[PBEsol with the coupling to phonons] Ac1 Ge2 Tc4 (Cmmm, No. 65): Sommerfeld constant γ = 14.67 mJ/(mol K²)
[PBE] ThOs3Al2 (P6/mmm): net magnetization = 0.00 μB per atom
[a calculation of effective masses (r²SCAN on HSE06's structure, without spin-orbit coupling)] ordered CaSe0.5S0.5 (R-3m, No. 166): smallest principal effective mass of holes = 0.69 m0, largest principal effective mass of holes = 1.04 m0, splitting between the top two valence bands at the VBM = 0.00 eV, r2SCAN minimum direct CB1–CB2 splitting near the CBM = 2.54 eV, minimum energy spacing between the highest and second-highest valence bands near the band edge = 0.00 eV, splitting between the spin-up and spin-down conduction band minima = 0.00 eV
[r²SCAN, from the Fermi surface] Al3 C3 U1 (P63/mmc, No. 194): average plasma frequency ωp = 2.38 eV
[r2SCAN] BaAuGa (P63/mmc): formation energy per atom = -0.66 eV per atom
[PBEsol against the same mixture] Br5 K3 N1 Na3 O2 (P1, No. 1), compare: mixture: PBEsol energy relative to the mixture of competing phases = 32 meV/atom
[r²SCAN+D4] I3 Li1 (P-62m, No. 189), spin polarization neglected: V/N = 38.9 A^3/atom
[r²SCAN+rVV10] ordered Cs0.5K0.5I (Fm-3m, No. 225): formation energy per atom = -1.71 eV per atom
[r2SCAN] As1 Nb1 Ru1 (P-62m, No. 189): theoretical density = 9.68 g/cm³, cohesive energy Ec = 5.69 eV per atom, density of states at the Fermi level = 0.745 per eV per atom
[r²SCAN+rVV10] LiAlTe2 (I-42d): static εr = 7.6
[r²SCAN+rVV10] In3 Li1 (Pm-3m, No. 221): net magnetization = 0.00 μB per atom
[r2SCAN] Bi3 Sr1 (Pm-3m, No. 221): hyperbolic bandwidth = 0.00 eV, C* = 2, L* value = 89, a* = 2, b* = 1, lowest plasma energy Ep over electric-field directions = 6.56 eV
[r2SCAN] Mg1 S2 (R-3m, No. 166): net magnetization = 0.00 μB per atom
[r2SCAN] lithium hexafluorophosphate (R-3, No. 148): theoretical density = 2.95 g/cm³, energy above the convex hull of competing phases = -73 meV/atom, cohesive energy Ec = 4.24 eV per atom [observed: density 2.84 g/cm³]
[r2SCAN] Mn2 Na1 S1 Sb1 (P4mm, No. 99) (remark: or more): largest principal effective mass of holes = 50 m0
[r²SCAN+rVV10] NaEuSnF6 (P3): peak separation of the ¹¹⁹Sn quadrupole doublet = 0.57 mm/s
[r²SCAN+rVV10] La6SnSb (Fm-3m): computed energy band gap = 0.00 eV
[r²SCAN+rVV10] Al2 As2 Sr1 (R-3m, No. 166): formation energy per atom = -0.82 eV per atom
[r2SCAN] P2 Pt1 Sr1 (Cmcm, No. 63): theoretical density = 6.75 g/cm³, energy above the convex hull of competing phases = 70 meV/atom, cohesive energy Ec = 4.58 eV per atom
[r2SCAN] Ca1 Cd3 (P63/mmc, No. 194): net magnetization = 0.00 μB per atom
[r2SCAN] MgCd2TeO6 (P21/c): net magnetization = 0.00 μB per atom
[r2SCAN] Mg1 Nb2 Si2 (P4/mbm, No. 127): theoretical density = 5.52 g/cm³, cohesive energy Ec = 5.25 eV per atom, density of states at the Fermi level = 0.589 per eV per atom
[PBEsol] Rh2TaSn (I4/mmm): net magnetization = 0.00 μB per atom
[the Bethe-Salpeter equation (on r²SCAN's bands)] KBH4 (P42/nmc): BSE binding energy of the lowest singlet exciton = 1.434 eV, energy of the first bright exciton relative to the lowest singlet exciton = 114 meV, total oscillator strength density of the lowest-lying bright exciton = 2.05 per nm³, oscillator strength of the first bright exciton along its strongest polarization direction = 3.1 per nm³, energy of the lowest singlet exciton relative to the lowest triplet = 440.8 meV